Compound & System & Functional & Remark & Segregation energy at the most stable site, relative to the most stable site in bulk Ir (negative = bound) [eV] \\
\hline
H at the Σ3 (112)[1-10] symmetric tilt grain boundary in fcc Ir & 1.38 solute atoms per nm² & RPBE & the same calculation in r2SCAN missed its lab check & -0.62 \\